According to DFT (r2SCAN), Cu₂MnS₃ (space group Fdd2) has a ΔH_f of -0.6 eV per atom.
According to DFT (r2SCAN), ScMg₂Sn (space group P4/mmm) has a net spin moment of 0.0 μB per atom.
According to the Boltzmann equation for a metal (r2SCAN, scaled by Ziman's formula, with PBEsol's spin-orbit correction), RhSn (space group P2₁3) has a r2SCAN Ziman electron-phonon resistivity at 77 K, SOC-corrected where applicable of 8.85 micro-ohm cm.
According to DFT (r2SCAN), Nb2Te2Se (space group P21/m) has a D_calc of 6.33 g/cm^3, an E_hull (compound itself excluded from the hull) of 54 meV atom⁻¹, an energy of cohesion of 4.65 eV per atom and a density of states at the Fermi level of 0.30 per eV per atom.
At the DFT (r2SCAN) level, Cs₂VF₅ (space group P4/mmm) shows a computed bandgap energy of 1.2 eV.
According to r2SCAN with the coupling to phonons, SrMg3Ga (space group P21/m) has a linear specific heat coefficient γ_el (r2SCAN, incl. any SOC correction) of 7.15 mJ/(mol K²).
According to AMSET (on r2SCAN's bands), kesterite Cu₂ZnSiTe₄ (wavelength: 630, thickness: 500, diameter: 5, bias: 0, gap: HSE06, bands: semilocal) has a photodiode electron mobility μ_n of 509.8 cm² V⁻¹ s⁻¹ and a hole mobility in the photodiode of 298.0 cm² V⁻¹ s⁻¹.
According to DFT (r2SCAN), TbMn₄Si₂ (space group P4₂/mnm) has a ΔH_f of -0.5 eV per atom.
At the Boltzmann equation in r2SCAN level, Sc₂SiTe (space group R3̄m) (remark: without scattering by electrons; metallic, and in good metals electrons carry most of the heat; the lattice part leaves out scattering by electrons, so may be too high) shows an electronic thermal conductivity at 300 K from the Wiedemann–Franz law (r2SCAN) of 34.00 W/m·K, a κ_L,max/κ_L,min at 300 K (r2SCAN, BTE) of 1.03, a κ_lat along the lowest-conductivity axis (T = 300 K, BTE, r²SCAN) of 8.75 W/m·K and an average lattice thermal conductivity at 300 K (r2SCAN) of 8.9 W/m·K.
At the r2SCAN+rVV10 level, half-Heusler TiPdSn (space group F4̄3m) shows a volume per atom of 19 Å3/atom.
According to G₀W₀@r2SCAN, with spin-orbit coupling where it matters, averaged at 300 K, over all directions, orthorhombic CaTiO₃ has an average electron effective mass m_e* from G0W0 of 0.916 m0.
According to DFT (r2SCAN), the (023) surface of Nb3BeC (space group Cmcm) has a workfunction of 4.5 eV.
At the PBE0 level, Cs₆PbF₈ (space group R3̄) shows an ε_∞ of 2.32, a lowest optical phonon frequency at Γ of 32 cm⁻¹ and a highest zone-centre phonon wavenumber with the longitudinal-optical (LO) correction of 301 cm⁻¹.
According to DFT (r2SCAN), Mg₂WO₅(100) surface (space group Cmcm) has a specific surface energy of 0.8 J m⁻².
According to r2SCAN+rVV10, SrSn2O3 (space group Pnma) has a volume per atom of 20 Å3/atom.
According to DFT (r2SCAN), ScZr₇ (space group P6̄m2) (spin-orbit: if heavy) has a r2SCAN resistivity of a square wire of width 8 nm at 300 K, including any spin-orbit correction of 62.0 micro-ohm cm.